Calculated properties

Crystal; Space group; Theory; Crystal density [g/cm^3]; Energy relative to the most stable decomposition products [meV per atom]
CrMo2O5; No. 2; r²SCAN+U; 5.87; 66